DFT results

- YMoO3 (space group #62): r²SCAN magnetization M 0.0 μB per atom
- CdAlSbTe (space group #31): r²SCAN magnetization M 0.0 μB per atom
- Ag4CuBr5 (space group #160): r²SCAN+rVV10 magnetization M 0.0 μB per atom
- Ba6PtTi5O18 (space group #156): r²SCAN+rVV10 magnetization M 0.0 μB per atom
- Li2HfWO6 (space group #146): r²SCAN magnetization M 0.0 μB per atom
- BaNdMn2O5 (space group #123): r²SCAN (remark: 4f moments left out) magnetization M 0.0 μB per atom
- viitaniemiite (NaCaAl(PO4)(OH)F2): r²SCAN magnetization M 0.0 μB per atom
- shandite-type Ni3Sn2S2 (space group R-3m): r²SCAN magnetization M 0.0 μB per atom
- Sr9Ca17PbO27 (space group #160): r²SCAN magnetization M 0.0 μB per atom
- Sr16Co7Nb8SbO48 (space group #12): r²SCAN+U magnetization M 0.0 μB per atom
- NaBa15Cu8O24 (space group C2): r²SCAN+U magnetization M 0.0 μB per atom
- NiRu11O48 (space group #1): r²SCAN+rVV10 (remark: the magnetic order is undecided) magnetization M 0.0 μB per atom